Calculated properties

crystal  system  method  remark  result
amorphous SiO2 with 4.1 F per nm²  band of the Si-F stretch of F bonded to Si (mixed with the motion of the slab's own bonds; 4 modes per cell), 1.5 nm² cell  DFT-PBEsol  not checked against measurements; one small patch, and a learned potential made the glass  out-of-plane IR intensity per cell 170 km/mol
clean Si(111)-2×2 with adatoms  band of the wag of SiH2 bonded to C and Si (mixed with the rock of CH3 bonded to Si; Si-C stretch of CH3 bonded to Si; one mode per cell) at the reacting site after the step SiH3CH3(g) → SiH2CH3* + H* (at an adatom and the nearest rest atom (bare Si and bare Si)), 1.5 nm² cell  DFT-PBEsol  not checked against measurements; the product may have lower forms; rough, from few k-points  in-plane IR intensity per cell (x + y) 2.3 km/mol